DFT results

With r2SCAN+rVV10 shifted to the HSE06 gap, we obtain for LiTlHgF4 (P21/m) a refractive index n at 3° from [100] (λ = 589 nm) of 1.81, a RI at 589 nm (along b) of 1.83 and a refractive index (589 nm, nearly ⊥ ab plane) of 1.87.
With DFT (r2SCAN), we obtain for Mg₇P₂O₁₆H₈ (P2₁/c) a modulus of rigidity (G) of 56.3 GPa, a Young's modulus E of 140 GPa, a Poisson's ratio ν of 0.24, a D_calc of 2.83 g/cc, an inverse volume compressibility of 87.2 GPa and a Ranganathan–Ostoja-Starzewski anisotropy index of 0.35.